Calculated properties

## FeZnTi2O6 (R3)
DFT-PBEsol results
magnetization M: 0.4 Bohr magnetons per atom

## tetragonal Ga5NiU (#123)
DFT-r2SCAN results
remark: not the ground state
magnetization M: 0.3 Bohr magnetons per atom